crystal	symmetry	case	method	remark	result	experiment
TaNb3Co12	Pmm2	-	r2SCAN meta-GGA	-	volume per atom 11.7 Å^3/atom	-
Al3P2As	P3m1	under uniaxial strain of -1% in the [0001] direction	PET-OMAD-S+D3(BJ) (machine-learned potential)	-	volume per atom 20.6 Å^3/atom	-
CoZrP2	P4/nmm	under uniaxial strain of +2% in the [001] direction	DFT (PBE)	without LO-TO splitting	highest-frequency Γ mode without LO–TO splitting 381 cm^-1	-
H2FeO2	-	sheet, +0.5% biaxial strain in its plane	DFT (PBEsol)	-	net spin moment 0.80 Bohr magnetons per atom	-
Th2N2Se	I4/mmm	-	r2SCAN meta-GGA	-	crystal density 9.206 g/cm³; mean distance to the closest neighbouring atom 2.558 Å; lattice parameter a 4.020 Å; lattice parameter c 12.75 Å; ⟨d⟩ from the Se site to its 22 NNs 3.764 Å	Th2N2Se (Ce2O2S type, P-3m1): density 9.43 g/cm³ (X-ray density, X-ray diffraction)
KBaZrNbO6	F-43m	ε_biax = +1.6% in the (001) plane	DFT (PBEsol)	-	strain energy E_s 7.905 meV atom⁻¹; average in-plane stress (tensile positive) 5.863 GPa	-
VSe2	-	two-dimensional structure	DFT (PBE)	-	computed band gap 0.24 eV	-
Ni9Pt2Co	P4/mmm	-	DFT-LDA	doubtful: it includes the strain energy of another functional's geometry	enthalpy of formation 0.02 eV atom⁻¹	-
HfTeF2	P4/mmm	-	DFT (PBEsol)	doubtful	lattice parameter a 4.104 Å	-
α-CsCl	Pm-3m	ε_biax = +0.5% in the (111) plane	DFT (PBEsol)	-	lattice parameter a 4.071 Å; crystal density 4.144 g/cm³; mean distance to the closest neighbouring atom 3.504 Å; shortest center-to-vertex distance in the Cl coordination polyhedron 3.504 Å; longest Cl–neighbour distance in the first coordination sphere 3.533 Å; relative change in the (111) interplanar spacing -0.402 %	unstrained CsCl (CsCl type, Pm-3m): a = 4.123 Å (298 K), density 3.988 g/cm³
Hf3V2Sn3	P63/mcm	-	DFT (PBE)	-	enthalpy of formation -0.25 eV atom⁻¹	-
TiNbRu2	Fm-3m	-	MACE-MPA-0 (machine-learned potential)	-	lowest zone-center optical phonon frequency (negative if imaginary) 166.4 cm^-1	-
CdCl2	R-3m	applied [0001]–[1-100] shear of +1.5%	MACE-MPA-0+D3(BJ) (machine-learned potential)	without LO-TO splitting	highest-frequency Γ mode without LO–TO splitting 229 cm^-1	-
Y2Fe17C2	C2/m	-	DFT (PBE)	-	largest on-site spin moment 2.610 μB	-
fluorite-type CoSi2	Fm-3m	-	revPBE	-	density of states at the Fermi level 0.358 states/eV per atom; mean Fermi velocity ⟨v_F⟩ 7.300 10⁵ m/s; Hill-averaged shear modulus G_H 63.88 GPa; isotropic Young's modulus in the Voigt–Reuss–Hill (VRH) scheme 170.1 GPa; stiffness matrix element C11 227.2 GPa; stiffness matrix element C12 138.4 GPa	Young's modulus 160 GPa, C11 225 GPa (single crystal, 298 K, ultrasonic), C12 138 GPa (single crystal, 298 K, ultrasonic)
GaSb	F-43m	on the lattice of InSb	B3PW91	-	computed band gap 0.00 eV	unstrained GaSb (sphalerite, F-43m): band gap 0.72 eV (at Γ)